Computed values

crystal	system	theory	interatomic distance between bonded iron and iodine atoms [Å]	shortest Fe–Ow bond distance [Å]	maximum Fe–O distance to coordinated water [Å]
aqueous [FeI(H2O)5]²⁺ ion	octahedral sextet, five unpaired electrons	B3LYP-D4/C-PCM with no outer waters	2.598	2.073	2.152